Simulation summary

With r2SCAN+U, we obtain for Cu2MoO4 (P-1) a magnetization M of 0.00 μB per atom. Calculations on orthorhombic TiGeO4 (Cmmm) with GLLB-SC yield a computed offset of the lowest direct bandgap above the fundamental bandgap with the GLLB-SC functional of 0.00 eV. Calculations on monoclinic NiNb2O6 (P2_1/c) with PBEsol, on the structure from r2SCAN+U, of the electrons alone, at long wavelengths yield a refractive index n (PBEsol) of 2.729 and a PBEsol birefringence of 0.172. Calculations on Tm6C2O2N (P-3m1) with DFT (r2SCAN) yield a formation energy from the elements of -1.88 eV/atom. With r2SCAN+rVV10, we obtain for trigonal BaSn2S2 (P-3m1) an elastic shear modulus of 15 GPa and a modulus of elasticity in tension of 40 GPa. With DFT (r2SCAN), we obtain for ScZr3MoTc7 (P3m1) a bulk elastic modulus of 216 GPa. With r2SCAN+U, we obtain for rhombohedral Nb4VO5 (R-3m) a bulk elastic modulus of 206 GPa. With the Boltzmann equation for a metal (r2SCAN, scaled by Ziman's formula, with PBEsol's spin-orbit correction), we obtain for hexagonal ScTiTaMoC4 (P6_3mc) (spin-orbit: if heavy) an electrical resistivity due to phonon scattering at 77 K in the Ziman approximation, using r2SCAN with any correction for spin-orbit interaction of 3.89 μΩ-cm. With r2SCAN+U, we obtain for rhombohedral BiNi2ScO6 (R3) a magnetization M of 0.00 μB per atom. Calculations on Po2Te3 (R-3m) with DFT (PBEsol) yield a magnetization M of 0.00 μB per atom. With DFT (r2SCAN), we obtain for Nb4CN2 (I4/mmm) (spin-orbit: if heavy) a logarithmic moment ω_log of the Eliashberg spectral function at the r2SCAN level, after any spin-orbit correction of 20.8 meV, an intrinsic London penetration depth from r²SCAN, with any correction for spin-orbit coupling of 55 nm, a ξ_clean (r²SCAN, incl. spin-orbit coupling correction, if any) of 30 nm, a superconducting gap variation across the Fermi surface (r2SCAN, SOC-corrected where applicable) of 70 % and a r2SCAN λ⟨ω²⟩ with spin-orbit correction where applied of 864 meV². Calculations on Li2Ni5TiO8 (Immm) with r2SCAN, quasi-harmonic to first order yield a direction-averaged linear expansion coefficient αL(300 K) computed with the r2SCAN functional of 11.3 ppm/K, a linear thermal expansivity α averaged from 300 K to 1000 K using the r2SCAN meta-GGA of 13.2 ppm/K, a mode-averaged Grüneisen parameter at room temperature calculated with the r²SCAN functional of 1.55 and an αV BT (300 K, r²SCAN) of 5.68 MPa/K. With G₀W₀@r2SCAN, we obtain for hexagonal IrSb (P6_3/mmc) an excited-electron lifetime at 2 eV from one-shot GW of 9.1 fs, an electron IMFP at 2 eV (G0W0) of 7.4 nm, an electron IMFP at 5 eV (G0W0) of 2.3 nm, an inelastic lifetime τ of 2 eV holes in the G0W0 approximation of 6.8 fs and an inelastic scattering length of holes at 2 eV in the G0W0 approximation of 2.0 nm. With r2SCAN+rVV10, we obtain for trigonal MgH2Te2 (P-3m1) a computed Kane energy parameter of the lowest vertical band-to-band transition of 0.00 eV. With r2SCAN+U, we obtain for monoclinic CrNbO4 (P2/c) (remark: without LO-TO splitting) a highest Γ-point phonon frequency of 803 cm^-1. Calculations on orthorhombic Ni3Be2Si4 (Imm2) with anisotropic Eliashberg theory in PBEsol yield an anisotropic Eliashberg Tc of 4.1 K.